DFT results

Within r2SCAN on r2SCAN+rVV10 geometries, a surface Ti atom (bonded to 5 N, and to S of the adsorbate; 0.1 Å below the adsorbate-free surface's top heavy atom) beside intact adsorbed H2S on bare TiN(100) (coverage 0.86 per nm²) is found to have an atoms-in-molecules (AIM) charge on Ti in the ground state of 1.81 e and an atoms-in-molecules (AIM) charge on Ti with the core vacancy present and its charge counted of 1.44 e.
Ti occupying the Al site at the (110) glide plane, sheared to the top of the [001] slip barrier, in ruthenium aluminide (RuAl) in #221 was studied in r2SCAN (remark: this method probably overstates the magnetism), where its net atomic charge of Ti from Bader analysis, site nearest the fault plane equals 1.41 e, its dNN(Ti), site closest to fault plane equals 2.461 Å, its titanium Bader net charge away from the fault (bulk-like site) equals 1.50 e and its dNN(Ti) far from the fault equals 2.601 Å.